Simulation summary

## CaNbPd<sub>6</sub> (#225)
DFT (r2SCAN) results
magnetic moment: 0.00 Bohr magnetons per atom

## CsRbMgGeTe4 (C2)
G0W0 with the Bethe-Salpeter equation (from r²SCAN) results
lowest G₀W₀-BSE excitation energy at Q = 0: 2.15 eV
calculated exciton binding energy included in the optical gap: 0.62 eV

## F<sub>2</sub>HKMg (#51)
G0W0@r²SCAN, before the exciton results
calculated G₀W₀ quasiparticle gap (excitonic effects neglected): 8.48 eV

## FeAl4N5 (I-4), temperature: 300
Boltzmann equation in r²SCAN results
remark: without scattering by spins
BTE-calculated mean phonon thermal conductivity κ<sub>ph</sub> at 300 K using the r²SCAN functional: 114.14 W/m·K
lattice thermal conductivity along the least conductive direction at 300 K (BTE, r2SCAN): 112.45 W/m·K
κ<sub>L</sub>,max/κ<sub>L</sub>,min at 300 K (r2SCAN, BTE): 1.02

## Mg<sub>3</sub>O<sub>4</sub>V (#221), temperature: 300
r²SCAN+U results
four-phonon contribution to the total scattering rate of heat-carrying phonons at 300 K (BTE, r2SCAN+U): 7.8 %
mean free path at which the normalized cumulative κ<sub>ph</sub> reaches 0.5 at 300 K in r²SCAN+U BTE calculations: 88.7 nm

## CsFe<sub>2</sub>KO<sub>8</sub>Si<sub>2</sub> (#4)
r²SCAN+U+rVV10 results
mass density: 3.60 g/cm^3
E<sub>compound</sub> − E<sub>competing</sub> phases: 3 meV per atom

## LiS<sub>7</sub>Zr<sub>4</sub> (#164)
r²SCAN+rVV10 results
ω<sub>p</sub> (E ∥ b): 3.61 eV
c-axis plasma energy ħω_p: 0.15 eV
intraband plasma frequency maximised over crystal directions: 3.61 eV

## LiNi12O13 (R-3m)
DFT (r2SCAN) results
formation energy from the elements: -1.21 eV/atom

## Cu<sub>2</sub>TaTe<sub>4</sub>Tl (#5), temperature: 600, bands: hse06, carriers: holes, doping: 19
AMSET (r²SCAN's bands fitted to HSE06's, with spin-orbit coupling) results
AMSET-predicted Seebeck coefficient α at n<sub>h</sub> = 10¹⁹ cm⁻³ and T = 600 K: 413 μV K⁻¹
maximum p-type power factor at 600 K from AMSET: 20.0 μW/(cm K²)
maximum p-type power factor along the best axis at 600 K from AMSET: 31.3 μW/(cm K²)
thermoelectric power factor (PF) anisotropy ratio, best/worst axis, with hole doping optimized for the best axis (AMSET, T = 600 K): 3.1
maximum p-type thermoelectric figure of merit at 600 K (assumed κ<sub>L</sub>): 0.72

## Ag<sub>6</sub>Ge<sub>3</sub>P<sub>12</sub>Sn<sub>7</sub> (#146)
DFT (r2SCAN) results
formation energy from the elements: -0.05 eV/atom

## O<sub>9</sub>Ta<sub>2</sub>V<sub>4</sub> (#2)
r²SCAN+U results
shear elastic modulus: 77 GPa
elastic modulus: 201 GPa

## O<sub>2</sub>PbPt (#74)
DFT (r2SCAN) results
formation energy from the elements: -0.91 eV/atom

## SSe<sub>7</sub>Zn<sub>8</sub> (#216)
r²SCANh, of the electrons alone, at long wavelengths results
refractive index anisotropy (Δn): 0.000
n: 2.435

## Ge<sub>2</sub>Li<sub>2</sub>Te<sub>3</sub> (#166)
r²SCANh results
calculated smallest valence-to-conduction band separation at the same k-point: 1.54 eV
calculated E<sub>g</sub> (with SOC): 1.34 eV
mass density: 5.12 g/cm^3
E<sub>compound</sub> − E<sub>competing</sub> phases: 122 meV per atom

## CuGe<sub>2</sub>P<sub>3</sub> (#9), temperature: 300
Boltzmann equation in r²SCAN+rVV10 results
average lattice thermal conductivity at 300 K (r2SCAN+rVV10): 39.7 W/m·K
lattice thermal conductivity along the least conductive direction at 300 K (BTE, r2SCAN): 37.95 W/m·K
κ<sub>L</sub>,max/κ<sub>L</sub>,min at 300 K (r2SCAN, BTE): 1.11
average frequency-normalised phonon linewidth at 300 K (Boltzmann transport, r2SCAN): 0.61 %
lab value: CuGe2P3 (phase not stated): thermal conductivity 3.76 W/(m K) (300 K)

## C<sub>2</sub>GeSi (#156)
DFT (r2SCAN) results
bulk modulus: 209 GPa